Computed values

With r2SCAN with HSE06 band edges, we obtain for a missing Ge atom in ZnBeGe2N4 in I-4, no. 82 (Wyck. 2d, x/a = 0, y/b = 0.5, z/c = 0.75) (remark: further charges may be stable) a transition level above valence band (-3/-4) of 3.32 eV and a transition level below conduction band (-3/-4) of 0.50 eV.
With HSE, we obtain for Cd on Ga's site next to N on P's site in zinc-blende GaP in F-43m a binding energy (positive if they attract) (Cd_Ga(-1) + N_P(0) → Cd_Ga–N_P(-1)) of 0.45 eV.
Calculations on the (010) surface of CuSn2Sb3 in Cc (ending in Sn over Sb) with r2SCAN+rVV10 yield an outer atoms move out from slab middle (Sn) of -1.47 Å.
Calculations on a Mg atom occupying a Hf lattice site neighboring an Y atom occupying a Hf lattice site in HfO2 in Pca2_1, no. 29 with PBE0 (remark: the host may rearrange around Mg_Hf(0)) yield a binding energy (positive if they attract) (Mg_Hf(0) + Y_Hf(-1) → Mg_Hf–Y_Hf(-1)) of 0.74 eV.